formula & space group & theory & remark & energy relative to the composition-weighted average of ZrSe2 and HfSe2 in their Pca21 forms [meV per atom] \\
\hline
HfZrSe4 & Pc & rev-vdW-DF2 & doubtful: it includes the strain energy of another functional's geometry & 0.141 \\
HfZr3Se8 & P1 & PET-OMAD-S (machine-learned potential) & - & -0.103 \\